Calculations on Sr2USe4 in No. 55 with r2SCAN+rVV10 yield a me* along c of 2.4 m0, a me* along a of 4.7 m0 and an effective electron mass in the b direction of 25 m0.
Calculations on Ag(BF4)3 in R3c with DFT (r2SCAN) yield an in-plane (ab) electron effective mass of 9.7 m0 and a me* along c of 7.0 m0.
Calculations on TmMnO3 in Pnma with r2SCAN+U yield an effective electron mass in the b direction of 0.81 m0, a me* along c of 2.5 m0 and a me* along a of 3.6 m0.
Calculations on Ra4SrH10 in No. 166 with DFT (r2SCAN) yield an in-plane (ab) electron effective mass of 0.47 m0 and a me* along c of 0.56 m0.
With r2SCAN+U+rVV10, we obtain for MnAu2I4 in I-42m an in-plane (ab) electron effective mass of 0.22 m0 and a me* along c of 0.29 m0.
Calculations on Ga2ZrF6 in No. 12 with r2SCAN+rVV10 yield a me* along a of 0.53 m0, an effective electron mass in the b direction of 0.77 m0 and a me* along c of 1.5 m0.
Calculations on K2FeP2S6 in No. 14 with DFT (r2SCAN) yield an effective electron mass in the b direction of 24 m0, an effective electron mass at 11° to the a direction of 30 m0 and an electron effective mass at 11° from the normal to the ab plane of 36 m0.
Calculations on CsCu2Br2Cl in Cmcm with r2SCAN+rVV10 yield a me* along a of 0.36 m0, an effective electron mass in the b direction of 0.40 m0 and a me* along c of 0.40 m0.